Calculated properties

attack of HF$_2$⁻ on SiF$_3$-OZr(OH)$_3$ (a cluster representing zirconium silicate) that breaks the Si–O bond in water, associative pathway, 3 additional explicit waters, etchant concentration 1 mol/L | LC-ωPBE-D3(BJ)/SMD//B3LYP-D4 (remark: this method missed its lab check; the change with temperature is unreliable; the metal has fewer neighbors than in many solids, so may react far more easily than its film; the metal may hold too few waters; forms with a further bridge, which can be much lower, were left out) | log10 of the Eyring rate per bond in s⁻¹ (80 °C, 1 mol/L of etchant) 4.3
4H-SiC (space group P6$_3$mc), boron substituting for carbon neighboring magnesium substituting for silicon, on a hexagonal Si lattice site and a quasi-cubic C lattice site, total spin moment 1 μB in the 0 charge state and 0 μB in the -1 charge state | HSE06 + one-dimensional multiphonon theory (remark: one charge is never the lowest (negative U); from an extrapolated curve; near or past the s-wave limit, so it only shows fast capture; such values missed their lab check badly, and real capture can be far faster) | direct multiphonon capture cross-section at 300 K (hole capture at charge -1) 1e-13 cm² | direct multiphonon capture cross-section at 150 K (hole capture at charge -1) 1.8e-13 cm² | direct multiphonon capture cross-section at 450 K (hole capture at charge -1) 8.4e-14 cm² | direct multiphonon capture coefficient at 300 K (hole capture at charge -1) 9.4e-07 cm³/s | activation energy of the capture cross-section near 300 K (hole capture at charge -1) -0.02 eV
Co(0001) (clean surface), ordered monolayer of the phosphonic acid C18H39O3P (R-PO(OH)2 → RPO3* + H2, R = octadecyl), coverage 3.17 molecules nm⁻², 1 per surface cell | r²SCAN+rVV10 on rev-vdW-DF2 geometries (remark: this kind of calculation missed its lab check; such changes were mostly too negative) | change in work function on coating -1.52 eV
AB-type thermal ALD of TiSi (A = Ti(C$_6$H$_6$)$_2$, B = SiH$_3$N(CH$_3$)$_2$) on Si-terminated TiSi(210) (lattice constants b < c < a), doses: 10 Pa for 2 s then 100 Pa for 10 s, with 5 s purges | a mean-field microkinetic model on RPBE//rev-vdW-DF2 (worse than guessing on published processes) (remark: this model missed its lab check; the model has no sink for the precursor's carbon, so any that stays limits growth; no growth of TiSi; that may be false, as this functional puts deposition too far uphill) | net Si growth per cycle (400 °C) 0.00 atoms/nm² | net Ti growth per cycle (400 °C) 0.00 atoms/nm²
cleavage of Si$_2$H$_6$* into SiH$_3$SiH$_2$* + H* on a NiSi$_2$(111) slab terminated by Si and pre-covered by 1.7 PF$_3$ per nm², lateral cell area: 1.15 nm² | harmonic transition-state theory on optB88-vdW//rev-vdW-DF2 (remark: the same calculation in rev-vdW-DF2 missed its lab check on clean surfaces' barriers; an adsorbed state may be short-lived) | log10 of the backward rate constant in s⁻¹ (300 °C, per site at unit coverages) 0.7
clean (110) surface of GaP, etch step (*P)2(*PH)GaF → the surface without it + GaF(g) (GaF leaving; once the site has reacted with 1 HF), A = 1.25 nm² per surface cell | r²SCAN+rVV10 (remark: not checked against measurements; it's only for a move to another site) | reaction energy (to the adsorbed products, before desorption) 1.98 eV
cubic indium aluminum arsenide (InAl$_3$As$_4$) (space group P-43m), phosphorus interstitial, alloy with an ordered atomic arrangement | r2SCAN | Bader charge of the P atom (defect charge +1) -0.88 e | Bader charge of the P atom (defect charge -1) -1.42 e
a single Sb adatom at a B step (with a triangular microfacet) of Cu(111) | transition-state theory on RPBE with r²SCAN+rVV10's prefactor (remark: the same calculation in r2SCAN+rVV10 missed its lab check on barriers) | rate per path of descending the step by a hop (25 °C) 37 s⁻¹ | rate per path of descending the step by a hop (100 °C) 4800 s⁻¹ | rate per path of descending the step by a hop (250 °C) 1.2e+06 s⁻¹ | rate per path of descending the step by a hop (400 °C) 2.7e+07 s⁻¹
substitutional titanium on an ruthenium site in a-Ru$_{72}$B$_{28}$, mean of the per-site values | r2SCAN (remark: not checked against measurements; a learned potential made the glass; only 1 site gave a value; sites were chosen for an easy hop of the host's atom) | barrier to hop into a neighbouring Ru vacancy 1.16 eV
monoclinic ZrO$_2$ (space group P2$_1$/c), gallium substituting for zirconium neighboring an oxygen-site vacancy, charge state +2, total spin 1/2, O site with CN = 3 (avg. O–Zr 2.09 Å), point group ≈ C1 | r²SCAN on HSE06 geometries | net spin on all the Ga atoms -0.01 electrons | net spin on all the O atoms 1.03 electrons | net spin on all the Zr atoms -0.02 electrons
ferroelectric orthorhombic ZrO$_2$ (space group Pca21) with 3.12% of the anion sites occupied by N and 3.12% by Cl, variable-cell relaxation to zero stress, Zr$_{32}$O$_{60}$N$_2$Cl$_2$ supercell | PBEsol (remark: not checked against measurements) | theoretical band gap (counting any defect levels) 3.4 eV
hydroxylated anatase TiO2(001), with 4.7 terminal OH per nm², reaction O-H* + ZrCp(NMe2)3 → O-Zr(C5H5)(NMe2)2* + HNMe2 (first ligand exchange), 1.28 nm² cell | RPBE//r²SCAN+rVV10 (remark: r2SCAN+rVV10 missed its lab check on barriers; no saddle was found; the barrier from the intact adsorbed state is unknown) | overall barrier (largest rise from any state to a later one, desorption included) 0.48 eV